α-cristobalite SiO2(101) with 4.9 single silanols per nm², band of the symmetric C-H stretch of CH3 bonded to O (2 modes per cell) at the reacting site after the step O-H* + Si(nPr)(OMe)3 → O-Si(nPr)(OMe)2* + MeOH, 1.6 nm² cell
functional: r2SCAN+rVV10
remark: the product may have lower forms
average interatomic distance in the bonds that stretch: 1.093 Å
bond-projected interatomic force constant in Cartesian coordinates: 29.8 eV/Å²

otherwise clean Si(001)-2×1, band of the symmetric Si-H stretch of SiH2 bonded to two Si (one mode per cell) at the reacting site before the step SiH2* → Si* + H2(g) (bridging the two atoms of one dimer (Si and Si)), 2.4 nm² cell
functional: rev-vdW-DF2
average interatomic distance in the bonds that stretch: 1.495 Å

amorphous Al2O3 with a surface OH density of 7.2 nm⁻², band of the antisymmetric Si-C stretch of CH3 bonded to Si (mixed with the rock of CH3 bonded to Si; 2 modes per cell) at the reacting site after the step O-H* + SiMe3(NMe2) → O-SiMe3* + HNMe2, slab model with a cell area of 1.1 nm²
functional: DFT (PBEsol)
remark: one small patch, and a learned potential made the glass; the product may have lower forms
average interatomic distance in the bonds that stretch: 1.877 Å

β-Si3N4(0001) with 6.0 NH2 and 6.0 NH per nm², band of the Si-N stretch of NH2 bonded to Si (mixed with the motion of the slab's own bonds; 2 modes per cell) at the reacting site before the step N-H* + SiMe2(NMe2)2 → N-SiMe(NMe2)2* + CH4, 1.5 nm² cell
functional: rev-vdW-DF2
average interatomic distance in the bonds that stretch: 1.741 Å

(NH2 + H)/AlN(10-10) at full coverage (one NH2 atop each surface Al, one H atop each surface N), band of the antisymmetric N-H stretch of weakly hydrogen-bonded NH2 bonded to Al (one mode per cell) at the reacting site after the step N-H* + Hf(NMe2)4 → N-Hf(NMe2)3* + HNMe2, slab model with a cell area of 0.9 nm²
functional: rev-vdW-DF2
remark: the product may have lower forms
average interatomic distance in the bonds that stretch: 1.023 Å

Ge(100)-(2×1) with 0.5 ML OH and 0.5 ML H (one of each on every dimer, OH all on one side of the row), band of the N-C stretch of CH3 bonded to N (mixed with the C-C stretch of CH3 bonded to C; skeletal bend at Hf bonded to three N and O; the lower in wavenumber of 2 such; one mode per cell) at the reacting site after the step O-H* + Hf(NEtMe)4 → O-Hf(NEtMe)3* + HNEtMe, slab model with a cell area of 1.3 nm²
functional: rev-vdW-DF2
remark: the product may have lower forms
average interatomic distance in the bonds that stretch: 1.458 Å

hydroxylated (001) face of monoclinic-phase HfO2 with bridge-bonded OH at an areal density of 7.6 nm⁻², band of the antisymmetric Hf-O stretch of O bonded to three Hf (mixed with the bend of OH bonded to three Hf; skeletal bend at Hf bonded to three Cl and three O; the 2nd highest in wavenumber of 3 such; one mode per cell) at the reacting site after the step O-H* + HfCl4 → O-HfCl3* + HCl, slab model with a cell area of 1.1 nm²
functional: r2SCAN+rVV10
remark: the product may have lower forms
average interatomic distance in the bonds that stretch: 2.043 Å
bond-projected interatomic force constant in Cartesian coordinates: 9.8 eV/Å²